Compound; Case; Functional; Remark; Quadrupole coupling C_Q of ⁶⁷Zn [MHz]; Field-gradient asymmetry η
amorphous InGaZnO4 of low density (5.24 g/cm³); "Zn atom (neighbours O at 1.93, 1.95 and 2.03 Å; H at 1.85 Å; nearest metal In at 2.96 Å; 1.85 Å from the defect) at an O vacancy holding one H (charge +1; as H on metal; the missing O was bonded to 1 In and 2 Zn; nearest metals In at 1.9 Å, Zn at 2.2 Å, Zn at 2.3 Å, Zn at 3.3 Å and In at 4.1 Å)"; HSE06 on r2SCAN geometries; "such values missed their lab check; a learned potential made the glass; includes a lasting rearrangement of the glass"; 31.4; 0.50